Simulation summary

Compound	Space group	Case	Method	Result	lab value
intermetallic TaPt₆Ni₂	No. 12	-	EAM (force field)	VRH shear modulus G 65.16 GPa; VRH Young's modulus 179.9 GPa; ν_VRH 0.381; polycrystalline P-wave velocity 4.214 km/s; speed of sound (shear waves, polycrystal) 1.851 km/s; Debye temperature from elastic wave velocities 256.6 K	-
intermetallic TiCoPtAl	No. 51	-	EAM (force field)	VRH shear modulus G 52.54 GPa; VRH Young's modulus 142.5 GPa; ν_VRH 0.356; polycrystalline P-wave velocity 5.027 km/s; speed of sound (shear waves, polycrystal) 2.376 km/s; Debye temperature from elastic wave velocities 325.2 K	-
Hf₃ZrIn₂C₂ (hafnium zirconium indium carbide)	No. 164	P3̄m1 chemical order, 17% hetero-pairs	PET-OMat-S (machine-learned potential)	VRH shear modulus G 80.53 GPa; VRH Young's modulus 197.9 GPa; largest normal-mode wavenumber at the simulation cell's Brillouin-zone center 589.4 cm⁻¹; energy relative to the P3m1 ordering 0.070 meV/atom; ν_VRH 0.229; polycrystalline P-wave velocity 4.742 km/s	-
PbSn₄S₅ (lead tin sulfide)	No. 12	-	PET-OMat-S (machine-learned potential)	VRH shear modulus G 25.30 GPa; VRH Young's modulus 65.54 GPa; ν_VRH 0.295; polycrystalline P-wave velocity 3.977 km/s; speed of sound (shear waves, polycrystal) 2.143 km/s; Debye temperature from elastic wave velocities 242.3 K	-
Cs2Na2ZrSe4	C222	-	SevenNet-0+D3(BJ) (machine-learned potential)	VRH shear modulus G 7.49 GPa; VRH Young's modulus 19.30 GPa; ν_VRH 0.289; polycrystalline P-wave velocity 2.578 km/s; speed of sound (shear waves, polycrystal) 1.405 km/s; Debye temperature from elastic wave velocities 142.7 K	-
Cs3RhClF5	Cm	-	PET-MAD-S 1.6 (machine-learned potential)	VRH shear modulus G 8.09 GPa; VRH Young's modulus 20.09 GPa; ν_VRH 0.241; polycrystalline P-wave velocity 2.457 km/s; speed of sound (shear waves, polycrystal) 1.435 km/s; Debye temperature from elastic wave velocities 158.5 K	-
CoNi	Pmma	at 20 GPa	PET-OMat-S (machine-learned potential)	VRH shear modulus G 142.9 GPa; VRH Young's modulus 370.2 GPa; ν_VRH 0.295; polycrystalline P-wave velocity 7.025 km/s; speed of sound (shear waves, polycrystal) 3.787 km/s; Debye temperature from elastic wave velocities 588.1 K	CoNi (fcc, Fm-3m) at ambient pressure: shear modulus 69.6 GPa, Young's modulus 183.4 GPa (tensile test)
intermetallic Pt₂Al	No. 194	-	PET-OMat-S (machine-learned potential)	VRH shear modulus G 39.87 GPa; VRH Young's modulus 112.1 GPa; c11 274.5 GPa; c12 221.9 GPa; c13 125.9 GPa; c33 302.1 GPa	-